First-principles data

We ran r2SCAN on Ti4Co5Ni [P4/mmm, no. 123] and found that its (ρλ)_max (worst transport axis) is 43.0 ×10⁻¹⁶ Ω m² and its spin polarization P of the electric current is 34 %. When Mg2Pd2Au3 [C2/m, no. 12] is calculated with r2SCAN, the (ρλ)_max (worst transport axis) is 13.9 ×10⁻¹⁶ Ω m². When MgRh2Al2 [P4/mbm, no. 127] is calculated with r2SCAN, the (ρλ)_max (worst transport axis) is 17.5 ×10⁻¹⁶ Ω m². When Ba5GeSi2 [I4/mcm] is calculated with r2SCAN, the (ρλ)_max (worst transport axis) is 194 ×10⁻¹⁶ Ω m². When Y2Au2GeSi [P3m1] is calculated with r2SCAN, the (ρλ)_max (worst transport axis) is 67.9 ×10⁻¹⁶ Ω m². We ran r2SCAN on Cu3Ag [I4/mmm, no. 139] and found that its (ρλ)_max (worst transport axis) is 7.88 ×10⁻¹⁶ Ω m². When NaLi4Pa3Se8 [R-3m] is calculated with r2SCAN, the (ρλ)_max (worst transport axis) is 124 ×10⁻¹⁶ Ω m² and the spin polarization P of the electric current is 100 %. When La2MgPd3As4 [P-4m2, no. 115] is calculated with r2SCAN, the (ρλ)_max (worst transport axis) is 47.8 ×10⁻¹⁶ Ω m². We ran r2SCAN on Ni3Pd3Pt2 [Immm, no. 71] and found that its (ρλ)_max (worst transport axis) is 8.41 ×10⁻¹⁶ Ω m² and its spin polarization P of the electric current is 13 %. We ran r2SCAN on MgPt2Zn [P4/mmm] and found that its (ρλ)_max (worst transport axis) is 12.7 ×10⁻¹⁶ Ω m². We ran r2SCAN on ZrTi2W [P4/mmm, no. 123] and found that its (ρλ)_max (worst transport axis) is 11.0 ×10⁻¹⁶ Ω m². We ran r2SCAN on Nb3MnRu4 [Pmmm, no. 47] and found that its (ρλ)_max (worst transport axis) is 63.9 ×10⁻¹⁶ Ω m² and its spin polarization P of the electric current is 4 %.